Computed values

cubic Y2O3, Si–vacancy complex (Si_Y–V_O), charge +2, spin 1/2, on the Y site with 6 O at a mean 2.28 Å, about C1 symmetry, nucleus: Y with 5 O at 2.19 to 2.41 Å, 4.08 Å from the atom with the most spin / HSE06 (remark: hardly checked against measurements for such a metal; the orbital term is left out, and may be large; the isotropic part lacks core polarization) / ⁸⁹Y isotropic hyperfine coupling constant: -78.3 MHz / ⁸⁹Y dipolar hyperfine coupling constant T (A∥ = A_iso + 2T): -5.15 MHz
orthorhombic HfO2 (Pca21), F–Y complex (F_O–Y_Hf), charge +1, spin 1/2, on the O site with 3 Hf at a mean 2.10 Å, about C1 symmetry, nucleus: Y with 6 O at 2.19 to 2.36 Å and 1 F at 2.20 Å, part of the defect, 2.36 Å from the atom with the most spin / r²SCAN on HSE06 geometries (remark: the electron may be partly the host's own; the isotropic part lacks core polarization) / ⁸⁹Y isotropic hyperfine coupling constant: 1.80 MHz / ⁸⁹Y dipolar hyperfine coupling constant T (A∥ = A_iso + 2T): -0.53 MHz
HfZrO4 (Pc), Y on Hf's site next to Y on Zr's site, polar orthorhombic phase, Hf and Zr in alternate (001) planes, charge -1, spin 1/2, about C1 symmetry, nucleus: Y with 8 O at 2.15 to 2.98 Å, part of the defect, 2.38 Å from the atom with the most spin / DD-PBE0 on HSE06 geometries (remark: this charge is never the stable one; the isotropic part lacks core polarization) / ⁸⁹Y isotropic hyperfine coupling constant: 0.95 MHz / ⁸⁹Y dipolar hyperfine coupling constant T (A∥ = A_iso + 2T): -0.60 MHz
wurtzite AlN (P63mc), Y on Al's site next to a vacancy of Al, charge -1, spin 1, about Cs symmetry, nucleus: Y with 5 N at 2.10 to 2.59 Å, part of the defect, 4.19 Å from the atom with the most spin / r²SCAN on HSE06 geometries (remark: the isotropic part lacks core polarization) / ⁸⁹Y isotropic hyperfine coupling constant: 0.87 MHz / ⁸⁹Y dipolar hyperfine coupling constant T (A∥ = A_iso + 2T): -0.73 MHz